Calculated properties

Q: What does DFT (r2SCAN) give for Ti3PO2 (P-3m1)?
A: The share of sunlight that a flat surface absorbs is 32 %, the transmittance of daylight through a film 200 nm thick is 0.0 %, the ratio of the second-greatest to the greatest of the three principal plasma energies is 0.74, the reflectance at 555 nm is 65 %, the plasmonic quality −ε1/ε2 at 555 nm is 0.85 and the contrast of the reflectance between polarisations at 555 nm is 8 points.

Task: estimate the DFT (r2SCAN) result for F3Sc (P-3c1).
Answer: magnetic moment 0.0 μB per atom

Task: estimate the hybrid DFT (HSE06) result for tetragonal ClDyO (remark: 4f levels left out).
Answer: calculated least direct gap 6.42 eV

Task: estimate the hybrid DFT (HSE06) result for Na3S3Sb (R3m).
Answer: calculated band gap 1.2 eV